monoclinic zirconia (space group P2<sub>1</sub>/c), Nb<sub>Zr</sub>-F<sub>i</sub>, charge -2, spin 1, about C1 symmetry, nucleus: Zr with 7 O at 2.03 to 2.30 Å, 3.39 Å from the atom with the most spin by DD-PBE0 on HSE06 geometries (remark: hardly checked against measurements for such a metal; the isotropic part lacks core polarization) → axial ⁹¹Zr hyperfine coupling b (A∥ = a + 2b) 0.23 MHz